DFT results

At the GGA-PBE level, LiAlS₂ (lithium aluminum sulfide) (space group P3m1, No. 156) shows a theoretical bandgap of 1.63 eV.